First-principles data

Within HSE06, the Nb$_{5}$Mo$_{4}$(110) surface in I4/mmm (20.4 Å slab) (remark: doubtful: it includes the strain energy of another functional's geometry) is found to have a surface energy per unit area of 2.70 J/m².
the BaCuAs(110) surface in I4$_{1}$md (7.8 Å slab) was studied in HSE06, where its surface energy per unit area equals 0.58 J/m².
The (100) surface of rutile MgF2 in P42/mnm (13.9 Å film) was studied in HSE06, where its surface energy per unit area equals 0.72 J/m².
the Cs$_{2}$PoCl$_{2}$Br$_{4}$(101) surface in I4/mmm (6.3 Å slab) was studied in HSE06, where its surface energy per unit area equals 0.04 J/m².